Computed values

Pt₄CuAg [I4̄m2, #119] by EAM (force field) -> atomic volume 15.3 Å³/atom
SrAg2GeS4 [I222] by PET-OMat-S (machine-learned potential) -> atomic volume 23.2 Å³/atom
RuRhNi2 [I-4m2] by GGA-PBEsol -> atomic volume 11.9 Å³/atom
Ba2Sc2Sb2P [I4/mmm] by GGA-PBEsol -> atomic volume 30.1 Å³/atom
LiCaBi [Pnma, #62] by MACE-MPA-0 (machine-learned potential) -> atomic volume 26.3 Å³/atom
SnSi₈C [Cm, #8] by r2SCAN meta-GGA -> atomic volume 19.1 Å³/atom
Sr₄CaCdN₂Bi₂ [P4/mmm, #123] by GGA-PBEsol -> atomic volume 25.4 Å³/atom
SnVPtS6 [Cm] by r2SCAN+D3(BJ) -> atomic volume 20.0 Å³/atom